According to r2SCAN+rVV10, triclinic NbCrInO7 [#2] has a theoretical density of 3.92 g/cm3, an energy above the lowest-energy combination of other phases of 58 meV/atom and an atomization energy per atom of 5.47 eV atom⁻¹.
According to r2SCAN, the (10-2) surface plane of monoclinic TiBi2O5 [#4] (remark: perhaps lowered by a distortion) has a specific surface energy of 0.58 J/m2.
At the r2SCAN+U level, alpha-MnO2 shows a theoretical density of 4.27 g/cm3 and an energy above the lowest-energy combination of other phases of 8 meV/atom. As measured, MnO2 (I4/m) has a density of 4.21 g/cm³ (α).
According to r2SCAN, the (11-20) surface plane of hexagonal Ga2Zn3N4 [#194] has a specific surface energy of 1.60 J/m2.
According to r2SCAN, the (102) surface plane of tetragonal AlPdCaSi2 [#119] has a specific surface energy of 1.16 J/m2.
At the RPBE level, the (001) surface plane of monoclinic VCr2FeMgLiO8 [#12] shows a RPBE molecular adsorption energy of CO2 of -0.52 eV.
At the r2SCAN level, trigonal In4Mg3N6 [#164] shows a magnetic moment per atom of 0.00 μB/atom.
According to HSE06, HgGaS2Cl [Pca21] has a calculated minimum vertical gap between the valence and conduction bands of 2.79 eV.